DFT results

Formula  Symmetry  System  expt.  Method  Remark  Result
CdAs  Pbca  (001) surface, 8.2 Å film  -  GGA-PBE  -  ionization potential 4.5 eV
BN  -  C substitutional on N (C_N) in a sheet, substitution level 1/16  -  r²SCAN+D3(BJ)  -  ionization potential 5.8 eV
Cd6Se5Te  No. 156  Ga substitutional on Cd (Ga_Cd) (site 3 of 6), substitution level 1/18  -  r2SCAN meta-GGA  -  length of lattice vector a 4.392 Å; unit-cell parameter c 21.42 Å; mean distance between the dopant and its 4 nearest neighbours 2.555 Å; ΔV_atom/V_atom -0.187 %
ordered Si0.5Ge0.25Sn0.25  No. 160  neutral interstitial Sn (Sn_i), 52-atom simulation cell, with respect to the elemental phases  -  DFT-LDA  doubtful: it includes the strain energy of another functional's geometry  ΔEf 2.2 eV
(11-20)-oriented CuLiCl2 surface  No. 156  7.8 Å thick layer  -  PBE+D3  -  calculated direct gap Eg,dir 2.404 eV
GaAl2PAs2  P3m1  neutral As vacancy (next to 4 Al), under +1.5% of biaxial strain in the (0001) plane (on the ordered crystal's own axes), 24-atom cell  -  HSE06 hybrid DFT  doubtful  calculated maximum bandgap in the neighbourhood of the Fermi energy 0.751 eV; M_tot per cell 0.500 μ_B; highest spin moment of any atom 0.037 μ_B
ordered GaTe0.125Se0.875  No. 156  neutral Se vacancy (V_Se) (site 5 of 7), 48-atom host supercell  -  r²SCAN+D3(BJ)  -  calculated maximum bandgap in the neighbourhood of the Fermi energy 0.275 eV; calculated HOMO-LUMO energy gap ΔEHL 0.275 eV
Ru6LaDyB3C  No. 187  -  -  r²SCAN+D3(BJ)-ATM  -  formation energy -0.4 eV atom⁻¹
hcp Ru  No. 194  Co at a substitutional site (Co_Ru), substitution level 1/36  -  GGA-PBE  -  length of lattice vector a 2.714 Å; unit-cell parameter c 4.285 Å; mean distance between the dopant and its 12 nearest neighbours 2.672 Å; ΔV_atom/V_atom -0.581 %
PtZrSi2  No. 31  -  -  optB86b-vdW  doubtful: it includes the strain energy of another functional's geometry  formation energy -0.7 eV atom⁻¹
R-Nb2O5  C2/m  (100) surface, 12.9 Å film  bulk Nb2O5 (amorphous): band gap 3.4 eV  HSE06@PBE  -  calculated Eg 3.4 eV
CrBr3  R-3  -  -  rev-vdW-DF2  doubtful  me* 2.01 m₀